DFT results

Ni segregated at the Σ3 (111)[1-10] symmetric tilt grain boundary in fcc Cu (substituting for Cu 2.1 Å from the boundary plane, one solute atom per 0.66 nm²) was studied in r2SCAN meta-GGA (remark: this method missed its lab check), where its energy change on moving the solute from a substitutional site in bulk Cu to the segregation site equals 0.01 eV.